Q: What does GGA-PBEsol give for Ag2 Se6 Ti1 V2 in P-31m, trigonal?
A: The magnetization M is 0.3 Bohr magnetons per atom.

Task: estimate the GGA-PBEsol result for Cu2 Ni1 Pd9 in P4/mmm, tetragonal.
Answer: magnetization M 0.1 Bohr magnetons per atom

Q: What does r²SCAN give for Ag2 Co7 Ru3 in P3m1, trigonal?
A: The magnetization M is 1.1 Bohr magnetons per atom.

Q: What does BEEF-vdW give for CaCu5-type LaNi5?
A: The magnetization M is 0.2 Bohr magnetons per atom.

Task: estimate the HSE result for F12 Mn1 Pb1 Tl4 in R-3m, rhombohedral (P = 6 GPa).
Answer: magnetization M 0.2 Bohr magnetons per atom

Q: What does HSE give for Co4 Ge1 Ni4 Si3 in Pm, monoclinic (lattice fixed to that of Pt4Co4Si3Ge)?
A: The magnetization M is 0.6 Bohr magnetons per atom.

Task: estimate the HSE result for Mn1 Sb4 Se8 in R-3m, rhombohedral.
Answer: magnetization M 0.3 Bohr magnetons per atom

Q: What does r²SCAN give for Fe1 Mo2 Pt9 in P4/mmm, tetragonal (lattice fixed to that of Cr2FePt9)?
A: The magnetization M is 0.6 Bohr magnetons per atom.

Task: estimate the r2SCAN+rVV10 result for Mo2 Se8 Ta1 V1 in P3m1, trigonal (lattice fixed to that of VMo2TaS8).
Answer: magnetization M 0.1 Bohr magnetons per atom

Task: estimate the GGA-PBEsol result for Ir1 Ni3 V4 in R-3m, rhombohedral (P = 4.5 GPa).
Answer: magnetization M 0.1 Bohr magnetons per atom

Task: estimate the PBEsol+SOC result for F6 K1 U1 in R-3, rhombohedral.
Answer: magnetization M 0.1 Bohr magnetons per atom

Q: What does vdW-DF-C09 give for Pd2Co3In3 in P-62m (on the lattice of Pd2Au3In3)?
A: The magnetization M is 0.6 Bohr magnetons per atom.

Task: estimate the GGA-PBEsol result for Co2 Ni1 Pt1 in P4/mmm, tetragonal.
Answer: magnetization M 1.1 Bohr magnetons per atom

Task: estimate the GGA-PBEsol result for Al4 Fe2 Mn1 in R-3m, rhombohedral (P = 15 GPa) (remark: doubtful).
Answer: magnetization M 0.0 Bohr magnetons per atom

Q: What does vdW-DF2 give for C1 Mn2 Ni1 Zn1 in P4/mmm, tetragonal?
A: The magnetization M is 0.8 Bohr magnetons per atom.

Task: estimate the GGA-PBEsol result for F8 In1 Li2 Ni1 in Cmmm, orthorhombic (P = 3 GPa).
Answer: magnetization M 0.1 Bohr magnetons per atom